Computed values

Q: What does r2SCAN give for Tl2HgPdF6 (Fm-3m, #225)?
A: The density ρ is 8.00 g/cc, the decomposition energy (negative if stable) is 36 meV/atom and the E_coh per atom is 3.08 eV/atom.

Task: estimate the HSE06 result for ordered HgBr0.5Cl0.5 (I4mm, #107).
Answer: calculated band gap E_g 2.99 eV

Task: estimate the r2SCAN result for anatase titanium(IV) oxide (I41/amd, #141).
Answer: ΔE_f -3.34 eV/atom
Experimentally, it has a formation enthalpy of -939.7 kJ/mol, or -3.246 eV/atom (anatase, 298 K).

Q: What does r2SCAN+D4 give for thiocyanogen (C2/c, #15)?
A: The average volume per atom is 19.0 Å³/atom.

Q: What does DD-r2SCANH with spin-orbit coupling give for Lu4Y2O9 (C2/m)?
A: The calculated band gap E_g is 6.55 eV.

Task: estimate the r2SCAN result for RbInS2 (I4/mcm, #140).
Answer: r2SCAN electronic dielectric constant 4.47

Task: estimate the r2SCAN+rVV10 result for FeC7I2 (P2).
Answer: ΔE_f -0.06 eV/atom

Task: estimate the r2SCAN result for ScMgB (P-3m1, #164).
Answer: density ρ 2.66 g/cc, E_coh per atom 4.42 eV/atom and electronic DOS g(E_F) 0.673 per eV per atom

Task: estimate the r2SCAN+rVV10 result for strontium hydroxide bromide (P213, #198).
Answer: ΔE_f -2.23 eV/atom

Task: estimate the PBE result for potassium aurate(III) (Cmcm, #63).
Answer: calculated E_g (direct) 1.90 eV

Q: What does r2SCAN+rVV10 give for Cs3Y2Br9 (P-3m1, #164)?
A: The ΔE_f is -2.16 eV/atom.

Q: What does r2SCAN+D4 give for O (I4/mmm)?
A: The average volume per atom is 14.8 Å³/atom.